{"formula": "amorphous InGaZnO4 (a-InGaZnO4)", "case": "H atom (of a hydroxyl; nearest O at 0.970 and 2.23 Å; its O has Zn at 2.00 Å (which has 4 O), In at 2.17 Å (5 O)) at interstitial H (charge +1; as a hydroxyl; nearest metals Zn at 2.4 Å, Ga at 2.5 Å, In at 2.8 Å, In at 2.9 Å and Zn at 2.9 Å)", "xc": "LAK on r²SCAN geometries", "remark": "such values missed their lab check, which had only other elements; a learned potential made the glass; includes a lasting rearrangement of the glass", "²H quadrupole coupling constant C_Q [MHz]": 0.285, "electric field gradient asymmetry parameter": 0.02}